We ran r2SCAN+rVV10 on FeTa2S5 [Cmcm] and found that its monolayer electron affinity is 5.50 eV, its monolayer thickness excluding van der Waals radii is 4.31 angstrom, its interlayer d-spacing of the bulk is 6.20 angstrom and its shortest distance between atoms in adjacent layers is 3.53 angstrom. We ran HSE06 on cadmium on the gallium site in GaN (remark: further charges may be stable) and found that its (0/-1) charge transition level above the VBM is 0.57 eV and its (0/-1) charge transition level below the CBM is 2.63 eV. Experimentally, GaN (P63mc) has a defect level above the valence band of 0.5 eV (for Cd, acceptor, approximate, from broad PL band assuming conduction band to acceptor recombination, photoluminescence) and a defect level above the valence band of 550 meV (for Cd, acceptor). When indium on the cadmium site in CdO₆Rb₂Se₂ [No. 166] is calculated with r2SCAN with HSE06 band edges, the luminescence band width at 300 K for capture of a hole by the defect with charge -1 is 0.72 eV. When As₄Ga₂SiZn(110) surface [No. 121] (terminated by Ga₂As₂ over ZnSiAs₂ and, on the other side, terminated by ZnSiAs₂ over Ga₂As₂) is calculated with r²SCAN, the mean specific surface energy is 0.75 J/m2, the empty surface state depth below E_C is 0.73 eV and the average isotropic surface stress (positive = tensile) is 0.7 N/m.